First-principles data

| crystal | symmetry | functional | remark | magnetic moment [μB per atom] |
|---|---|---|---|---|
| AgSiTe₂ | Pc, monoclinic | r²SCAN+rVV10 | - | 0.0 |
| GaGeSi2N5 | P21/m | r²SCAN | - | 0.0 |
| La₂NbO₄ | I4̄2m, tetragonal | r²SCAN | - | 0.0 |
| CrFe₄SiB₂ | I4/mcm, tetragonal | r²SCAN | - | 1.2 |
| AlSi3 | I-42d | r²SCAN | - | 0.0 |
| magnesium bismuthate | P4₂/mnm, tetragonal | r²SCAN | - | 0.0 |
| Zr₂Pt₂GeSi | P2₁/m, monoclinic | r²SCAN+D4 | - | 0.0 |
| Hf5GaAs3 | P63/mcm | r²SCAN | - | 0.0 |
| Ba₂AlIO₆ | Fm3̄m, cubic | r²SCAN | - | 0.0 |
| V₅Ru₂Pt₃ | Cmmm, orthorhombic | r²SCAN | - | 0.0 |
| Sc₂Fe₃Si₃ | P4/nmm, tetragonal | r²SCAN | - | 0.7 |
| CdBeO₂ | P4₁2₁2, tetragonal | r²SCAN | - | 0.0 |
| ZnCoMn₂O₄ | I4̄2m, tetragonal | r²SCAN+U | the magnetic order is undecided | 0.4 |
| Ba₆Ni₃Sc₂IrO₁₈ | R3̄m, rhombohedral | r²SCAN+U | - | 0.0 |
| Al₄GeC₂ | P3̄m1, trigonal | r²SCAN | - | 0.0 |
| Fe₃CuAl₄ | I4/mmm, tetragonal | GGA-PBEsol | - | 0.1 |
| SrCaS2 | Fd-3m | r²SCAN | - | 0.0 |
| ZrMoBC | Cmcm, orthorhombic | r²SCAN | - | 0.0 |
| Ti3Mn3Si2As | P-62m | r²SCAN | - | 0.9 |
| MgOs2Zn5 | Amm2 | r²SCAN | - | 0.0 |
| NiMoO3 | P21/m | r²SCAN+U | the magnetic order is undecided | 0.4 |
| defect stannite zinc indium selenide | - | r²SCAN+rVV10 | - | 0.0 |
| MgBe₃O₄ | I4̄2m, tetragonal | HSE | - | 0.0 |
| HfO(C2O4) | Pnna | r²SCAN+rVV10 | - | 0.0 |